Computed values

TaNbNi [Fmmm, #69], Pd_Ni center, 1 in 12 | r2SCAN+SOC | average DOS within approximately ±0.4 eV of the Fermi level: 0.903 states/eV per atom
V5S4 [I4/m, #87], I_S center, 1 in 12 | rev-vdW-DF2 | average DOS within approximately ±0.4 eV of the Fermi level: 0.714 states/eV per atom
PuOsB2 [Pnma, #62], Ta_Pu center, 1 in 8 | PBEsol | average DOS within approximately ±0.4 eV of the Fermi level: 1.148 states/eV per atom | spin polarisation near the Fermi level: 77.39 % | net spin magnetic moment per cell: 30.08 μB | largest single-site spin moment (m_max): 4.039 μB
PdAu6Sn [P-6m2], neutral Pd-on-Au antisite (site 2 of 2), 24-atom cell | r2SCAN+SOC | average DOS within approximately ±0.4 eV of the Fermi level: 0.349 states/eV per atom